{"compound": "Pd2CuIn", "space_group": "P3m1, #156", "system": "(11-20) facet, 8.7 Å thick film", "method": "SCAN+rVV10", "remark": "doubtful: it includes the strain energy of another functional's geometry", "surface energy [J/m2]": 0.74}
{"compound": "Zr3W3Al2C4", "space_group": "P3m1, #156", "system": "neutral W antisite on the Zr site (W_Zr) (site 3 of 3), simulation box of 48 atoms", "method": "r²SCAN-L", "density of states within about 0.4 eV of the Fermi level [states/eV per atom]": 0.435}
{"compound": "chalcopyrite zinc germanium arsenide", "space_group": "I-42d, #122", "system": "Pd substituting for Zn (Pd_Zn), 25% Pd substitution", "method": "r2SCAN meta-GGA", "lattice constant a [Å]": 5.704, "lattice constant c [Å]": 11.12, "mean distance from the doped site to its 4 nearest neighbours [Å]": 2.416, "change in volume per atom [%]": 0.229}
{"compound": "SrCa3Rh", "space_group": "P-1, #2", "system": "(001) facet, 7.0 Å thick film", "method": "DFT (PBEsol)", "surface energy [J/m2]": 0.54}
{"compound": "Cu4Al7NiO16", "space_group": "Cmm2, #35", "system": "dopants on nearby sites", "method": "optPBE-vdW", "remark": "doubtful: it includes the strain energy of another functional's geometry", "interaction energy of the pair (negative for attraction) [eV]": -0.115}
{"compound": "CuTiGe", "space_group": "P63mc, #186", "system": "neutral Cu antisite on the Ge site (Cu_Ge), pure-element reservoirs, 36-atom supercell", "method": "r2SCAN meta-GGA", "formation energy [eV]": 0.86}
{"compound": "Mn5Ir", "space_group": "P-62m", "system": "(10-10) surface, 3.8 Å film", "method": "DFT (PBEsol)", "remark": "doubtful", "net magnetic moment [μB/atom]": 1.04}
{"compound": "Zr10Ga6C", "space_group": "P-31m, #162", "system": "neutral B interstitial (B_i), simulation box of 34 atoms", "method": "HSE06 hybrid DFT", "density of states within about 0.4 eV of the Fermi level [states/eV per atom]": 0.556}
{"compound": "FrRbSb3", "space_group": "Fmmm, #69", "system": "Si substituting for Sb (Si_Sb) (site 1 of 2), on 1 of 18 sublattice sites", "method": "HSE06 hybrid DFT", "substitution energy [eV]": 1.12}
{"compound": "HfTaNb6", "space_group": "Amm2, #38", "system": "Mn substituting for Ta (Mn_Ta), 25% Mn substitution", "method": "MS-B86bl", "density of states within about 0.4 eV of the Fermi level [states/eV per atom]": 1.308}
{"compound": "BaSbAs2", "space_group": "C2/m, #12", "method": "r²SCAN+SOC", "density of states within about 0.4 eV of the Fermi level [states/eV per atom]": 0.092}
{"compound": "Sr2PdAg3Zn4", "space_group": "P-4m2, #115", "system": "Hg substituting for Zn (Hg_Zn) (site 1 of 3), 25% Hg substitution", "method": "r²SCAN+SOC", "density of states within about 0.4 eV of the Fermi level [states/eV per atom]": 0.445}
{"compound": "LaRhSiN", "space_group": "P4/nmm", "system": "(100) surface, 4.0 Å film", "method": "HSE06 hybrid DFT", "work function [eV]": 3.09}
{"compound": "BaH2O7Cl2", "space_group": "C2/c", "system": "Se substituting for Cl, 1 in 4", "method": "DFT (PBEsol)", "net spin moment of the cell [μB]": 1, "largest spin moment on one atom [μB]": 0.209}
{"compound": "IrPTe", "space_group": "P213, #198", "system": "(001) facet, 12.0 Å thick film", "method": "HSE06 hybrid DFT", "electron affinity [eV]": 4.39}
{"compound": "SrNi4O8", "space_group": "R-3m", "system": "Sn substituting for Ni (site 1 of 2), 1 in 8", "method": "DFT (PBEsol)", "substitution energy [eV]": -1.99}
{"compound": "chalcopyrite copper gallium telluride", "system": "Li substituting for Cu (Li_Cu), on 1 of 8 sublattice sites", "method": "HSE06 hybrid DFT", "theoretical widest gap near the Fermi level [eV]": 1.405, "theoretical gap between filled and empty levels [eV]": 1.405, "experimental value": "undoped CuGaTe2 (chalcopyrite, I-42d): band gap 1.23 eV"}
{"compound": "KLaGeSe4", "space_group": "P21, #4", "system": "Cl substituting for Se (Cl_Se) (site 4 of 4), on 1 of 16 sublattice sites", "method": "HSE06 hybrid DFT", "remark": "doubtful: it includes the strain energy of another functional's geometry", "substitution energy [eV]": 0.43}
{"compound": "Ir2Si", "space_group": "Pnma, #62", "system": "(001) facet, 15.3 Å thick film", "method": "DFT (PBEsol)", "density of states within about 0.2 eV of the Fermi level [states/eV per atom]": 0.555}
{"compound": "Mn3PtS8", "space_group": "R-3m, #166", "system": "two-dimensional structure, 1 ML", "method": "rVV10", "largest spin moment on one atom [μB]": 2.884}
{"compound": "Co5CuAl6", "space_group": "Cmmm, #65", "method": "DFT (PBEsol)", "density of states within about 0.4 eV of the Fermi level [states/eV per atom]": 0.545, "spin polarisation near the Fermi level [%]": 6.17, "largest spin moment on one atom [μB]": 0.221}
{"compound": "Mn2GeI6", "space_group": "P-31m", "method": "r2SCAN meta-GGA", "remark": "not the ground state", "net magnetic moment [μB/atom]": 1.11}
{"compound": "TiTaWAl", "space_group": "F-43m, #216", "system": "(110) facet, 9.0 Å thick film", "method": "r2SCAN meta-GGA", "density of states within about 0.2 eV of the Fermi level [states/eV per atom]": 0.537}
{"compound": "Ge8SSe6Te", "space_group": "P1, #1", "system": "P substituting for Se (P_Se) (site 3 of 6), on 1 of 12 sublattice sites", "method": "HSE06 hybrid DFT", "theoretical widest gap near the Fermi level [eV]": 0.242, "theoretical gap between filled and empty levels [eV]": 0.000}
{"compound": "MgPd2Ga", "space_group": "Fm-3m, #225", "system": "neutral Ga antisite on the Mg site (Ga_Mg), pure-element reservoirs, 32-atom supercell", "method": "DFT-LDA", "remark": "doubtful: it includes the strain energy of another functional's geometry", "formation energy [eV]": 0.40}
{"compound": "HfZr3Co4Ni4In4", "space_group": "P-43m, #215", "method": "BEEF-vdW", "density of states within about 0.4 eV of the Fermi level [states/eV per atom]": 0.759, "spin polarisation near the Fermi level [%]": -13.03, "largest spin moment on one atom [μB]": 0.944}
{"compound": "MnCo2Ni12", "space_group": "C2/m", "method": "vdW-DF2", "volume [Å³/atom]": 11.9}
{"compound": "LiC2HO2", "space_group": "P-1", "system": "(010) surface, 9.4 Å film", "method": "vdW-DF-C09", "ionization energy [eV]": 6.37}
{"compound": "Na4LiSbO5", "space_group": "Cm, #8", "method": "SCAN", "remark": "doubtful: it includes the strain energy of another functional's geometry", "formation energy [eV/atom]": -1.79}
{"compound": "Hf2TiMo3N6", "space_group": "P1, #1", "system": "neutral N vacancy defect (v_N) (site 1 of 2), pure-element reservoirs, 36-atom supercell", "method": "MACE-MPA-0 (machine-learned potential)", "formation energy [eV]": 2.04}
{"compound": "InGa3Al2N6", "space_group": "Pmm2, #25", "method": "HSE06 hybrid DFT", "theoretical widest gap near the Fermi level [eV]": 2.686, "theoretical gap between filled and empty levels [eV]": 2.686}
{"compound": "Hf3Se", "space_group": "Cmcm, #63", "system": "Sn substituting for Hf (Sn_Hf) (15-fold site), on 1 of 18 sublattice sites", "method": "r2SCAN meta-GGA", "remark": "doubtful", "lattice constant c [Å]": 8.813}